Computed values

| Formula | Space group | System | Method | Remark | Substitutional energy [eV] |
|---|---|---|---|---|---|
| PbAs2O6 | P-31m, trigonal | Ti atom occupying an As lattice site, substituted fraction x = 1/6 | DFT (r2SCAN) | - | -4.26 |
| CdZn3SO3 | Pm, monoclinic | Ga atom occupying a Cd lattice site, ε_biaxial = +1.5%, strain plane (001) in the ordered-cell basis, doping level 1/4 | DFT (PBE) | doubtful: it includes the strain energy of another functional's geometry | -0.50 |
| InGa2AsSb2 | P3m1, trigonal | Pb atom occupying a Ga lattice site (next to 3 As and 1 Sb), substituted fraction x = 1/8 | PET-MAD-S 1.6 (machine-learned potential) | - | 0.82 |
| cubic FeS2 | - | Ir atom occupying a Fe lattice site, substituted fraction x = 1/8 | LAK | doubtful: it includes the strain energy of another functional's geometry | 0.12 |